YVSi3 [P6_3/mmc]
functional: PBE
cell volume per atom: 16.9 A^3/atom

TiNb2N3 [C2/m], Immm-ordered
functional: PBE
a: 5.331 Å
b lattice parameter: 9.328 Å
unit cell dimension c: 5.337 Å
mass per unit volume: 7.333 g cm⁻³
mean nearest-neighbour distance: 2.150 Å